Mn3Ga3C (Pbcm) by PBEsol => largest atomic moment 1.79 μB, magnetisation 0.01 T, size of the spin polarisation at Fermi level 70 %
Co3(BO3)2 (cobalt orthoborate) (Pnnm) by r2SCAN+U (remark: the magnetic order is undecided) => largest atomic moment 2.62 μB, magnetisation 0.33 T, lead of parallel spins over the best other order -8 meV per magnetic atom
Ti2CuSn (Pmmn) by r²SCAN => largest atomic moment 0.88 μB, magnetisation 0.00 T, size of the spin polarisation at Fermi level 0.00 %, lead of parallel spins over the best other order -16 meV per magnetic atom
Mn3GaAl5 (P4/nmm) by r²SCAN => largest atomic moment 3.26 μB, magnetisation 0.00 T, size of the spin polarisation at Fermi level 0.00 %, lead of parallel spins over the best other order -37.4 meV per magnetic atom
ZnFe2S4 (Ama2) by r²SCAN => largest atomic moment 3.46 μB, magnetisation 0.00 T, lead of parallel spins over the best other order -427 meV per magnetic atom
Cu6B12O25 (P1) by r2SCAN+U (remark: the magnetic order is undecided) => largest atomic moment 0.76 μB, magnetisation 0.12 T, lead of parallel spins over the best other order -2 meV per magnetic atom
Mn2Au3Sb3 (F-43m) by r2SCAN+rVV10 (remark: the magnetic order is undecided) => largest atomic moment 4.39 μB, magnetisation 0.63 T, size of the spin polarisation at Fermi level 20 %, lead of parallel spins over the best other order 3 meV per magnetic atom
Sc2Re (R-3m) by r²SCAN => largest atomic moment 0.34 μB, magnetisation 0.17 T, size of the spin polarisation at Fermi level 6 %, lead of parallel spins over the best other order 5 meV per magnetic atom
SrLa2MnO6 (P21/m) by r2SCAN+U => largest atomic moment 2.61 μB, magnetisation 0.00 T, lead of parallel spins over the best other order -17 meV per magnetic atom
Ba2CuO2(BO3) (I-42m) by r²SCAN => largest atomic moment 0.76 μB, lead of parallel spins over the best other order 8 meV per magnetic atom
Ba2FeCrO5 (Imma) by r2SCAN+U => largest atomic moment 3.59 μB, magnetisation 0.00 T, lead of parallel spins over the best other order -177 meV per magnetic atom
Cu2MnGeO4 (I-4) by r2SCAN+U (remark: the magnetic order is undecided) => largest atomic moment 4.06 μB, magnetisation 0.59 T, size of the spin polarisation at Fermi level 98 %, lead of parallel spins over the best other order 1 meV per magnetic atom